Crystal & Symmetry & Functional & Result \\
\hline
C9H12OS5 & P-1 & r2SCAN+rVV10 & mh* at 20° from [1−10] 2.3 mₑ; mh* at 8° from [11−1] 4.7 mₑ; mh* at 17° from [111] 13 mₑ \\
rhombohedral Cl6 Li2 Se1 & #148 & r2SCAN+rVV10 & in-plane (ab) hole effective mass 4.0 mₑ; hole mass parallel to the c-axis 13 mₑ \\
monoclinic F3 In1 Na1 & #12 & r2SCAN & hole mass along the b-axis 1.3 mₑ \\
orthorhombic Br1 C1 La2 N3 & #65 & r2SCAN & hole mass parallel to the c-axis 0.73 mₑ; hole mass along the b-axis 2.6 mₑ; hole mass along the a-axis 4.3 mₑ \\
triclinic Co1 Pa1 S4 U1 & #2 & r2SCAN & mh* at 9° from [11−1] 2.0 mₑ; mh* at 8° from [011] 2.7 mₑ; mh* at 23° from [1−10] 5.0 mₑ \\
rhombohedral Bi1 I6 Li2 Rb1 & #148 & r2SCAN+rVV10 & in-plane (ab) hole effective mass 1.6 mₑ; hole mass parallel to the c-axis 40 mₑ \\
K3Hg2Cl2F5 & I4/mmm & r2SCAN & in-plane (ab) hole effective mass 1.8 mₑ \\
monoclinic Gd1 I3 O9 & #14 & r2SCAN & valence-band hole effective mass at an angle of 4° to the reciprocal axis c* 1.8 mₑ; hole mass along the b-axis 4.9 mₑ; effective hole mass along a direction 4° from the a axis 5.9 mₑ \\
HfH2Te & R3m & r2SCAN & in-plane (ab) hole effective mass 0.22 mₑ; hole mass parallel to the c-axis 0.74 mₑ \\
orthorhombic Mn1 Rb2 S4 V1 & #70 & r2SCAN+rVV10 & hole mass along the a-axis 1.2 mₑ; hole mass parallel to the c-axis 7.3 mₑ \\
BaZnSiS4 & Fdd2 & r2SCAN+rVV10 & hole mass parallel to the c-axis 0.77 mₑ; hole mass along the a-axis 1.5 mₑ; hole mass along the b-axis 44 mₑ \\
orthorhombic Br2 Cl1 Pm1 & #63 & r2SCAN+rVV10 & hole mass parallel to the c-axis 0.54 mₑ; hole mass along the b-axis 3.3 mₑ; hole mass along the a-axis 4.2 mₑ \\
orthorhombic Al4 Ca1 O8 Sr1 & #44 & r2SCAN & hole mass parallel to the c-axis 2.4 mₑ; hole mass along the b-axis 7.5 mₑ; hole mass along the a-axis 11 mₑ \\
monoclinic Au1 Cl6 Hg1 Tl2 & #12 & r2SCAN+rVV10 & hole effective mass at 4 degrees from the crystallographic c direction 3.4 mₑ; hole mass along the b-axis 11 mₑ; hole effective mass at 4° from the a* axis 33 mₑ \\
trigonal O8 Rb1 Se2 Tb1 & #147 & r2SCAN & in-plane (ab) hole effective mass 8.7 mₑ; hole mass parallel to the c-axis 11 mₑ \\
monoclinic Ca2 O7 P2 & #12 & r2SCAN & hole mass along the b-axis 2.1 mₑ; mh* (⊥ ab plane) 2.2 mₑ; hole mass along the a-axis 10 mₑ \\
SrCaMg30O32 & P4/mmm & r2SCAN & in-plane (ab) hole effective mass 2.7 mₑ; hole mass parallel to the c-axis 2.9 mₑ \\
CsHTe & Amm2 & r2SCAN+rVV10 & hole mass along the a-axis 0.65 mₑ; hole mass parallel to the c-axis 5.6 mₑ; hole mass along the b-axis 5.9 mₑ \\
rhombohedral Na3 O8 Tc1 Y3 & #166 & r2SCAN & in-plane (ab) hole effective mass 2.5 mₑ; hole mass parallel to the c-axis 6.5 mₑ \\
triclinic C32H36FeN4 & #2 & r2SCAN+rVV10 & effective hole mass along a direction 5° from the a axis 21 mₑ \\
triclinic C11H12Cl2 & #2 & r2SCAN+rVV10 & mh* at 13° from [01−1] 3.8 mₑ; effective hole mass along a direction 11° from the a axis 9.2 mₑ \\
C9H8BrN3O & P-1 & r2SCAN+rVV10 & mh* at 25° from [10−1] 14 mₑ; mh* at 34° from [1−11] 17 mₑ; mh* at 29° from [111] 24 mₑ \\
triclinic Co1 Fe3 O24 P6 V2 & #1 & r2SCAN+U & valence-band hole effective mass at an angle of 14° to the reciprocal axis c* 23 mₑ; mh* at 20° from [1−10] 44 mₑ \\
triclinic Co1 Cs2 F12 Pd3 & #2 & r2SCAN+U & hole effective mass along [01−1] 0.96 mₑ; hole effective mass at 9° from the a* axis 31 mₑ; mh* at 9° from [011] 36 mₑ \\